Calculations on tetragonal (P42/nmc) ZrO2 with Y on 6.25% of the cation sites and V on 6.25% of the cation sites (stress-free, one quasi-random Zr28Y2V2O64 cell) with PBEsol (remark: the same calculation in r2SCAN+rVV10 missed its lab check) yield a tr(ε^S)/3 (static, relative) of 39.8, a minimum principal static dielectric constant (clamped, constant strain) of 25.1, a middle principal static relative permittivity at fixed strain of 44.3 and a highest principal static k value at fixed strain of 50.0.
Calculations on barium and tantalum co-doped tetragonal-phase Hf0.5Zr0.5O2 (P42/nmc), at 3.12% and 6.25% of cation sites, respectively (fully relaxed Zr15Hf14Ta2BaO64 supercell, one special quasi-random structure) with LDA (remark: the same calculation in r2SCAN+rVV10 missed its lab check; the tetragonal cell is distorted, and is tetragonal only on average) yield a tr(ε^S)/3 (static, relative) of 38.0, a minimum principal static dielectric constant (clamped, constant strain) of 25.8, a middle principal static relative permittivity at fixed strain of 35.6 and a highest principal static k value at fixed strain of 52.7.
With r²SCAN, we obtain for polar orthorhombic (Pca21) HfO2 with Si on 3.12% of the cation sites and Ce on 3.12% of the cation sites (stress-free, one quasi-random Hf30SiCeO64 cell) a tr(ε^S)/3 (static, relative) of 23.6, a clamped static relative permittivity along a (long axis) of 20.2, an ε22(0), electronic plus ionic, at fixed strain of 26.6 and an ε33^S (static, polar axis c) of 24.2.
Calculations on anatase TiO2 with 1 P for Ti and 1 N for O in 16 formula units (lowest arrangement found, stress-free, space group P1, the ideal anatase cell's axes a ≤ b, single domain at 0 K and fixed strain) with PBEsol (remark: the same calculation in r2SCAN+rVV10 missed its lab check; the cell is polar, so this may be a frozen ferroelectric's response) yield a ⟨εs⟩ of 45.3, an εa(0) of 54.0, a static permittivity εb of 55.8 and a total (ionic + electronic) dielectric constant in the c direction of 26.0.
Calculations on La/Mo co-substituted ZrO2 (monoclinic, P21/c) with cation fractions of 12.5% and 6.25%, respectively (fully relaxed Zr26La4Mo2O64 supercell, one special quasi-random structure) with LDA (remark: the monoclinic phase is strongly distorted) yield a tr(ε^S)/3 (static, relative) of 26.1, a minimum principal static dielectric constant (clamped, constant strain) of 20.4, a middle principal static relative permittivity at fixed strain of 26.9 and a highest principal static k value at fixed strain of 31.1.
With r2SCAN+rVV10, we obtain for the tetragonal P42/nmc phase of HfO2 in which yttrium replaces 12.5% of the cations, filling consecutive cation planes normal to the polar phase's b axis one at a time, and 3.12% of the oxygen atoms are removed for charge balance (Hf28Y4O62 supercell, zero stress) (remark: this method missed its lab check; the tetragonal cell is distorted, and is tetragonal only on average) a tr(ε^S)/3 (static, relative) of 25.4, a minimum principal static dielectric constant (clamped, constant strain) of 22.1, a middle principal static relative permittivity at fixed strain of 25.4 and a highest principal static k value at fixed strain of 28.8.
Calculations on La/Mo co-substituted HfO2 (monoclinic, P21/c) with cation fractions of 12.5% and 6.25%, respectively (fully relaxed Hf26La4Mo2O64 supercell, one special quasi-random structure) with r²SCAN (remark: the monoclinic phase is strongly distorted) yield a tr(ε^S)/3 (static, relative) of 26.2, a minimum principal static dielectric constant (clamped, constant strain) of 18.4, a middle principal static relative permittivity at fixed strain of 28.6 and a highest principal static k value at fixed strain of 31.6.
With HSE06, we obtain for the P21/c monoclinic phase of Hf0.75Zr0.25O2 with Ge dopants occupying 3.12% of cation sites (fully relaxed Hf23Zr8GeO64 supercell, one special quasi-random structure) a tr(ε^S)/3 (static, relative) of 17.8, a minimum principal static dielectric constant (clamped, constant strain) of 15.2, a middle principal static relative permittivity at fixed strain of 18.1 and a highest principal static k value at fixed strain of 20.1.
Calculations on tetragonal (P42/nmc) Hf0.5Zr0.5O2 with Sn on 6.25% of the cation sites (clamped to the polar phase's (111) plane at +2% biaxial strain, in its own lowest orientation, one quasi-random Hf15Zr15Sn2O64 cell) with LDA (remark: the same calculation in r2SCAN+rVV10 missed its lab check; the tetragonal cell is distorted, and is tetragonal only on average) yield a tr(ε^S)/3 (static, relative) of 36.7, a static κ normal to the film at fixed strain, fourfold axis about 55° off the film normal of 26.4, a minimum principal static dielectric constant (clamped, constant strain) of 18.6, a middle principal static relative permittivity at fixed strain of 32.3 and a highest principal static k value at fixed strain of 59.2.
Calculations on polar orthorhombic HfO2 (space group Pca2_1) with 6.25% of the cations replaced by Al and 3.12% by W (fully relaxed Hf29Al2WO64 supercell, one special quasi-random structure) with r²SCAN yield a tr(ε^S)/3 (static, relative) of 24.5, a clamped static relative permittivity along a (long axis) of 19.4, an ε22(0), electronic plus ionic, at fixed strain of 27.0 and an ε33^S (static, polar axis c) of 27.0.
With PBEsol, we obtain for rock-salt SrO with 1 Be for Sr in 16 formula units (stress-free, space group R3m, pseudocubic axes a ≤ b ≤ c, single domain at 0 K and fixed strain) (remark: the same calculation in r2SCAN+rVV10 missed its lab check) a ⟨εs⟩ of 17.6, an εa(0) of 17.6, a static permittivity εb of 17.6 and a total (ionic + electronic) dielectric constant in the c direction of 17.6.
With HSE06, we obtain for La,Sc-codoped polar orthorhombic (Pca2_1) ZrO2 with La on 3.12% and Sc on 3.12% of the cation sites and compensating vacancies on 1.56% of the O sites (fully relaxed Zr30LaScO63 supercell, one special quasi-random structure) a tr(ε^S)/3 (static, relative) of 25.4, a clamped static relative permittivity along a (long axis) of 21.7, an ε22(0), electronic plus ionic, at fixed strain of 26.4 and an ε33^S (static, polar axis c) of 28.0.
Calculations on monoclinic (P21/c) HfO2 with Lu on 6.25% of the cation sites and compensating vacancies on 1.56% of the O sites (clamped to the polar phase's (001) plane at -2% biaxial strain, in its own lowest orientation, one quasi-random Hf30Lu2O63 cell) with LDA (remark: not checked against measurements) yield a tr(ε^S)/3 (static, relative) of 16.4, a static permittivity normal to the film at fixed strain, with its long axis along the film's normal and its twofold axis in the film's plane of 14.2, an average high-frequency dielectric constant ε∞ of 4.97, a minimum principal static dielectric constant (clamped, constant strain) of 13.9, a middle principal static relative permittivity at fixed strain of 17.2 and a highest principal static k value at fixed strain of 18.1.